Calculated properties

DFT (r2SCAN) gives (111) cleavage with H occupying interstitial sites on the fracture plane in iridium (Fm-3m) (H areal density 5.21 nm⁻², i.e. 1 per 3 in-plane primitive cells, uncharged cell, interlayer spacing 2.22 Å at the cut) (remark: not checked against measurements) a change in unrelaxed cleavage energy per H atom with respect to the pristine crystal of -1.42 eV, a maximum traction under rigid separation of 34.3 GPa and a relative change in maximum cleavage stress compared with the pristine crystal of -20.0 %.
rev-vdW-DF2//r2SCAN+rVV10 gives the etch step (*Si)2(*SiI)SiI + I(g) → Si-I-Si, with the radical bridging the two atoms whose bond has parted (I• breaking the Si-Si back bond) on Si(100)-(2×1) passivated with one I per dimer atom (two per dimer) (lateral cell area of 1.18 nm²) (remark: not checked against measurements; includes the strain of a crowded layer; other bonds change too; the product isn't quite the equation's; without the halogen atom's spin-orbit coupling) an E<sub>rxn</sub> at the lowest-energy site found, separated reactants → product of 0.62 eV.
optB88-vdW//rev-vdW-DF2 predicts that the reaction MoBr* + H* → Mo* + HBr* on Mo/Si-terminated tetragonal MoSi2(110) (remark: this method puts whole depositions too far uphill) has a reaction energy for separately adsorbed reactants and products of 1.93 eV.
DFT (r2SCAN) predicts that an O atom (bonded to 2 In and 2 Zn; 3.76 Å from the defect) at an O vacancy (charge 0; the missing O was bonded to 5 Zn; nearest metals Zn at 1.7 Å, Zn at 1.8 Å, Zn at 2.0 Å, Zn at 2.1 Å and Zn at 2.5 Å) in In-Zn-O in the amorphous phase (In:Zn at. ratio 1:2) (remark: such values missed their lab check; a learned potential made the glass; it may ionize in a larger cell) has an oxygen-17 quadrupolar coupling C_Q of 2.15 MHz and a η (EFG) of 0.77.
PBEsol ΔSCF on r2SCAN+rVV10 geometries predicts that an N atom (in C8H24N4Ta; bonded to 2 C and Ta; one of 4 alike) of the adsorbed product of the step O-H* + Ta(NMe2)5 → O-Ta(NMe2)4* + HNMe2 on hydroxylated wurtzite ZnO(10-10) (OH_t 3.0 nm⁻², OH_br 3.0 nm⁻², H<sub>2</sub>O 3.0 nm⁻²) (adsorption density 0.75 nm⁻²) (remark: its lab check passed, but had no case like this; the product may have lower forms) has a N 1s core-level binding energy (CLBE, from the surface's pre-adsorption vacuum level, aligned to one measured peak) of 402.32 eV.
DD-RSH-CAM gives the Au<sub>Ti</sub> defect in rhombohedral barium titanate a spectral width of the emission at T = 300 K (e⁻ capture, initial q = -1) of 0.90 eV.
HSE06-D3(BJ) on r2SCAN+rVV10 geometries predicts that an antiparallel bilayer of ZnCl<sub>2</sub> with the CdI<sub>2</sub> structure on top of GaS, stacking sequence AbbA AcB (sites labeled bottom to top, uppercase for anions and lowercase for cations, strained to the same lattice parameter) (remark: not checked against measurements; sensitive to the layer spacing, which this method didn't relax) has an energy with respect to the AbbA BaC stacking configuration of 65.55 meV per unit cell.
DFT (r2SCAN) gives one impact of a neutral 25 eV Ar atom on (0001) face of β-Si<sub>3</sub>N<sub>4</sub> carrying 6.0 NH<sub>2</sub> and 6.0 NH groups per nm², with 2.7 HCl per nm² added (incident along the normal, on a line that passes 1.67 Å from Cl 1.9 Å above the top and 1.51 Å from H 0.5 Å above the top, slab at 0 K, at the moment of the greatest force on the projectile) (remark: not checked against measurements; one trajectory, not a mean) a system potential energy measured from that of the unperturbed target and the free projectile of 9.08 eV.
ωB97M-V//r2SCAN+rVV10 gives SiMe3Cl adsorbed on bare amorphous HfO2 (adsorbed as the whole molecule, 0.84 per square nanometre) (remark: not checked against measurements; one small patch, and a learned potential made the glass; at best metastable, as a reacted form is lower in r2SCAN+rVV10) a ΔE<sub>ads</sub> (negative means binding) of -1.14 eV.
DFT (r2SCAN) gives Sr<sub>Hf</sub>-N<sub>O</sub> in ordered Hf<sub>0.5</sub>Zr<sub>0.5</sub>O<sub>2</sub> (Pc) (polar orthorhombic phase, Hf and Zr in alternate (001) planes, charge +1, at a 3-fold site of O, C1 symmetry, local vibrational mode: the only one) (remark: its lab check passed, but had no case like this) a Δω<sub>harm</sub> (¹⁴N → ¹⁵N at the defect N) of -17.5 cm⁻¹ and a Δω<sub>harm</sub> (¹⁶O → ¹⁸O at an O site 1.47 Å from the defect N) of -14.2 cm⁻¹.
hybrid DFT (HSE06) predicts that N<sub>O</sub>-Mg<sub>Al</sub> in alpha-alumina (R-3c) (charge +3, spin 1/2, about C1 symmetry, nucleus: O with 1 N at 1.34 Å and 2 Al at 1.90 to 2.10 Å, 1.34 Å from the atom with the most spin) has an isotropic hyperfine interaction with the oxygen-17 nucleus of -16.7 MHz, a ¹⁷O anisotropic hfi parameter (A∥ − a)/2 of -30.4 MHz, a ¹⁷O nuclear quadrupole coupling e²Qq/h of -12.5 MHz, a quadrupole asymmetry parameter of 0.53, an atomic spin population (Voronoi partitioning) of 0.160 electrons and a s contribution to the site's PAW-sphere spin magnetisation of 0.003 electrons.
r2SCAN-D4//ωB97X-D3(BJ) gives the gas-phase ligand-exchange reaction GeH<sub>3</sub>Cl + SiH<sub>4</sub> → GeH<sub>4</sub> + SiH<sub>3</sub>Cl (remark: not checked against measurements) a H(products) − H(reactants) at 298 K of -21.9 kJ/mol.
CCSD(T)//ωB97X-D3(BJ) (ωB97X-V for some structures) predicts that the gas-phase ligand-exchange reaction WH(O)F<sub>3</sub> + SiH<sub>4</sub> → WH<sub>2</sub>(O)F<sub>2</sub> + SiH<sub>3</sub>F (remark: not checked against measurements; part of the path wasn't followed, so the barrier may be higher; its basis overbinds saddles with such heavy atoms, so the barrier is probably too low) has an activation enthalpy at 298 K relative to the separated reactants on the singlet surface of 65.8 kJ/mol.
harmonic transition-state theory on r2SCAN+rVV10//rev-vdW-DF2 gives the decomposition SiCl<sub>3</sub>OCH(CH<sub>3</sub>)<sub>2</sub>* → CH<sub>3</sub>CH(CH<sub>3</sub>)O* + SiCl<sub>3</sub>* on Si/Ti-terminated C54-structured TiSi<sub>2</sub>(131) (axes a < b < c) (remark: the same calculation in rev-vdW-DF2 missed its lab check on barriers; the path may rise further; a lower path, on which other bonds change too, may exist; only an estimate, as no saddle converged; further bonds break past the saddle) a log10 of the forward rate constant in s⁻¹ at 200 °C of 1.7, a log10 of the forward rate constant in s⁻¹ at 300 °C of 3.4, a log10 of the forward rate constant in s⁻¹ at 400 °C of 4.6, a common logarithm of the rate constant of the back reaction in s⁻¹ per site, at 300 °C and unit coverages of -11.7 and a base-10 logarithm of the reactive sticking coefficient at 300 °C of -3.9.
DD-PBE0 on HSE06 geometries predicts that Si on Hf's site next to Y on Hf's site in HfSiO4 (I41/amd) (charge -2, spin 1/2, about C1 symmetry, nucleus: O with 2 Si at 1.65 to 1.75 Å and 1 Hf at 2.31 Å, 1.75 Å from the atom with the most spin) has an isotropic hyperfine interaction with the oxygen-17 nucleus of -73.8 MHz, a ¹⁷O anisotropic hfi parameter (A∥ − a)/2 of -7.38 MHz, a ¹⁷O nuclear quadrupole coupling e²Qq/h of -4.89 MHz and an atomic spin population (Voronoi partitioning) of 0.047 electrons.
rev-vdW-DF2 gives the reaction HCHO* → HCO* + H* on Rh(111) precovered with 9.9 CO per nm² (1.01 nm² cell) (remark: this method missed its lab check on clean surfaces' barriers; the barrier may be too high, as the path starts above the reactants' lowest state; any barrier to entering the layer is left out) a TS energy vs. gas-phase reactant of -0.23 eV.
DFT (r2SCAN) predicts that P<sub>N</sub>-B<sub>Ga</sub> in alpha-gallium nitride (charge 0, Cs symmetry, local vibrational mode: the 3rd highest of 7, mostly of atoms other than the defect's B, in a phonon gap) (remark: its lab check passed, but had no case like this) has a change in harmonic wavenumber when the defect's boron-11 atom is replaced by boron-10 of 0.5 cm⁻¹.
RPBE//r2SCAN+rVV10 predicts that the reaction I* + H* → HI(g) (recombinative desorption) at an adatom and the nearest rest atom (Si-I and Ge-H) on otherwise clean Si(111)-2×2 with adatoms (1.54 nm² cell) (remark: not checked against measurements) has an E<sub>rxn</sub> to fully separated products of 1.76 eV.
r2SCAN+rVV10 gives the band of the O-H stretch of hydrogen-bonded OH bonded to two Zn (the higher in wavenumber of 2 such; one mode per cell) at the reacting site after the step O-MoO2Cl* + H2O → O-MoO2(OH)* + HCl (earlier: MoO2Cl2 binds at O-H and loses Cl as HCl) on amorphous InGaZnO<sub>4</sub> with 6.9 OH/nm² (lateral cell size 1.2 nm²) (remark: not checked against measurements; one small patch, and a learned potential made the glass; the product may have lower forms) an integrated IR absorption intensity per cell, polarised along the surface normal of 29 km/mol.
LAK on r2SCAN geometries predicts that an O atom (bonded to 2 In and 2 Ga at 1.97 to 2.33 Å) in In-Ga-O in the amorphous phase (In:Ga at. ratio 3:1) (quenched structure 6, no defects) (remark: such values missed their lab check; a learned potential made the glass) has an oxygen-17 quadrupolar coupling C_Q of 0.96 MHz.
RPBE//rev-vdW-DF2 predicts that HfNF<sub>2</sub>* dissociation to HfF<sub>2</sub>* and N* on HfN(100) with mixed Hf/N termination (remark: this method puts whole depositions too far uphill) has a reaction energy for separately adsorbed reactants and products of 2.24 eV.
rev-vdW-DF2//r2SCAN+rVV10 gives the reaction O-Ni(C5H5)* + HCOOH → O-Ni(O2CH)* + CpH (co-reactant's ligand exchange; following O-H* + NiCp2 → O-Ni(C5H5)* + CpH; the grafted Ni is bonded to one O of the surface) on low-cristobalite SiO<sub>2</sub>(101) with 4.9 single silanol groups per square nanometre (1.63 nm² slab cell) (remark: r2SCAN+rVV10 missed its lab check on barriers; a barrierless path may exist; a higher saddle may lie on the way; a spin crossing wasn't calculated; the path ends above the lowest product, and the step's own rise may be far lower) an overall energy barrier including desorption (largest rise from any state to a later one) of 2.00 eV.
DFT-PBEsol gives a single Mg adatom on monolayer WSe2 (remark: the same calculation in r2SCAN+rVV10 missed its lab check on metal adatoms) an adatom adsorption energy E<sub>ads</sub> (gas-phase atom as zero, negative if bound) of -0.302 eV.
hybrid DFT (HSE06) predicts that the Pt<sub>Ce</sub> defect in fluorite ceria (each chemical potential set to the energy per atom of the pure element) (remark: an unsure finite-size correction; a hybrid suits this metal reservoir poorly; not checked against measurements) has an E<sub>f</sub>(q = +6, E<sub>F</sub> = E<sub>VBM</sub>) of 4.20 eV.